{"compound": "LaCo₂SiGe", "space_group": "I4mm", "method": "HSE12s+SOC", "D(E) averaged from about 0.4 eV below to about 0.4 eV above E_F [states/eV per atom]": 0.256, "mixing enthalpy with respect to I4/mmm LaCo₂Ge₂ and I4/mmm LaCo₂Si₂ [meV per atom]": 0.173}
{"compound": "Ca₃Fe₂PbO₉", "space_group": "P3̄m1", "method": "mBEEF", "remark": "doubtful: it includes the strain energy of another functional's geometry", "formation energy per atom [eV per atom]": -2.00}
{"compound": "SnGeN2", "space_group": "I-42d", "system": "on the lattice of ZnGeN2", "method": "DFT (r2SCAN)", "remark": "doubtful: two programs disagree under PBEsol", "average Sn-site bond length (4 nearest neighbors) [angstrom]": 2.172}
{"compound": "Na4Cu2PSb", "space_group": "Amm2", "method": "HSE12s", "calculated direct band gap [eV]": 1.363, "orientationally averaged effective hole mass (harmonic average) [m_e]": 0.545}
{"compound": "MnRh", "space_group": "Pm3̄m", "method": "GW (G0W0@PBEsol)", "calculated energy gap [eV]": 0.00}
{"compound": "CsAgO₂", "space_group": "C2/c", "method": "evGW0@r²SCAN", "calculated energy gap [eV]": 3.89}
{"compound": "SrCuSn", "space_group": "P6₃/mmc", "method": "r²SCAN+D3(BJ)-ATM", "D(E) averaged from about 0.2 eV below to about 0.2 eV above E_F [states/eV per atom]": 0.826}
{"compound": "Ti₈Fe₃Ni", "space_group": "P422", "method": "DFT (r2SCAN)", "mean atomic volume [Å^3/atom]": 14.9}
{"compound": "Sc₂RuCo₃", "space_group": "R3̄m", "method": "hybrid DFT (HSE06)", "remark": "without LO-TO splitting", "highest-frequency Γ mode without LO–TO splitting [1/cm]": 317}
{"compound": "GaB₇N₈", "space_group": "P3m1", "method": "HSE12", "calculated energy gap [eV]": 6.67}
{"compound": "MgIrNi₂C", "space_group": "P4/mmm", "method": "OFR2", "D(E) averaged from about 0.2 eV below to about 0.2 eV above E_F [states/eV per atom]": 0.562}
{"compound": "BaCa₂I₆", "space_group": "R3̄m", "system": "fixed BaPb₂I₆ cell", "method": "r²SCAN+rVV10", "calculated energy gap [eV]": 3.49}
{"compound": "WSiC2", "space_group": "Pmc21", "system": "on the lattice of TiSiC2", "method": "hybrid DFT (HSE06)", "calculated energy gap [eV]": 0.00}
{"compound": "NaInGeO₄", "space_group": "I4̄", "method": "DD-RSH-CAM", "calculated energy gap [eV]": 6.63}
{"compound": "KRb₃Pt₂H₄", "space_group": "P4̄m2", "method": "hybrid DFT (HSE06)", "calculated energy gap [eV]": 2.80}
{"compound": "La₂YLuO₆", "space_group": "P6̄m2", "method": "SevenNet-l3i5+D3(BJ) (machine-learned potential)", "bulk modulus B_0 [GPa]": 99}
{"compound": "PbS₂", "space_group": "I4/mcm", "method": "N12", "mean atomic volume [Å^3/atom]": 23.2}
{"compound": "Ag₅Sn", "space_group": "C2", "method": "DFT (PBEsol)", "formation energy per atom [eV per atom]": -0.04}
{"compound": "Sr₂Ca₂Mg₂AsP₃", "space_group": "Cm", "method": "MACE-MPA-0 (machine-learned potential)", "wavenumber of the lowest-lying optical phonon at the Brillouin zone centre (negative if imaginary) [1/cm]": 70.21}
{"compound": "La₂PdAgGe₂", "space_group": "P6̄m2", "method": "DFT (PBEsol)", "remark": "without LO-TO splitting", "highest-frequency Γ mode without LO–TO splitting [1/cm]": 211}
{"compound": "ordered Sn₀.₅Ge₀.₁₂₅Si₀.₃₇₅", "space_group": "R3m", "system": "+2.25% [11̄00]/[0001] shear strain", "method": "DFT (PBEsol)", "wavenumber of the lowest-lying optical phonon at the Brillouin zone centre (negative if imaginary) [1/cm]": 26.78}
{"compound": "BaMgAl₃", "space_group": "I4̄m2", "system": "+2% axial strain in the [100] direction", "method": "DFT (r2SCAN)", "remark": "without LO-TO splitting", "highest-frequency Γ mode without LO–TO splitting [1/cm]": 309}
{"compound": "VS₂IBr", "space_group": "P1̄", "system": "fixed NbS₂IBr cell", "method": "r²SCAN+D3(BJ)", "remark": "without LO-TO splitting", "highest-frequency Γ mode without LO–TO splitting [1/cm]": 607}
{"compound": "ZnScAlSSe3", "space_group": "P1", "method": "DFT (PBEsol)", "mean atomic volume [Å^3/atom]": 24.8}